Compound	Symmetry	System	experiment	Method	Remark	Electron work function [eV]
hexagonal WSi₂ (0001)	P6₄22	11.1 Å slab	WSi2 (I4/mmm): work function 4.62 eV	rVV10	-	4.52
HfCu (110)	Pm-3m	11.3 Å slab	-	DFT-PBEsol	-	4.05
bcc W (111)	-	5.5 Å slab	work function 4.47 eV (bcc, single crystal, (111) face, field emission retarding potential)	optB86b-vdW	-	4.40
Zr₂CoP (010)	P2₁/m	7.3 Å slab	-	DFT-PBE	-	3.54
HfTaSi₄ (100)	Pmma	3.6 Å slab	-	DFT (LDA)	-	4.62
NaTl	-	(110)-oriented slab, with a thickness of about 8 Å	-	DFT (LDA)	-	3.29
Ag₂InSn (010)	P2₁/m	4.9 Å slab	-	DFT (r2SCAN)	-	4.29
TaSnS4	P2/m	sheet, 1 layer	-	DFT (LDA)	-	5.78
Sr2CoReO6	I4/m	(100) surface, 5.6 Å film	-	DFT-PBE	not the ground state	3.69
Li₄MgHg₂Ge (11-20)	R3m	9.1 Å slab	-	vdW-DF	-	3.18
FeB-type TiSi (001)	Pnma	9.9 Å slab	-	DFT-PBEsol	-	4.13
WMo₂Ni₂ (100)	C2/m	15.9 Å slab	-	RPBE	-	4.08
ZrCuSiP (100)	P4/nmm	7.1 Å slab	-	DFT-PBEsol	-	4.74
CrMoCN	P3m1	(11-20) surface, 5.6 Å film	-	DFT-PBE	doubtful	4.21
TaTe₂	P6₃/mmc	nanosheet, 2L	-	optB88-vdW	doubtful	4.48
NiSn (001)	Pnma	8.7 Å slab	-	r2SCAN+rVV10	-	4.39